Within r²SCAN+rVV10, the etch step (*Ge)3GeBr + HBr(g) → (*Ge)2GeBr2 + *GeH (HBr breaking the Ge-Ge back bond) on Br/Ge(111) at a coverage of one Br on every top-layer Ge atom (1.25 nm² cell) is found to have a newly formed Ge–Br bond distance in the product state of 2.29 angstrom and a newly formed Ge–H bond distance in the product state of 1.55 angstrom.